1T-TiSe<sub>2</sub> in P-3m1 / r²SCAN+D4 / barrier height for layer gliding: 2.51 meV Å⁻² / sliding barrier ΔE<sub>slide</sub> (larger value if there are two inequivalent gaps): 2.51 meV Å⁻²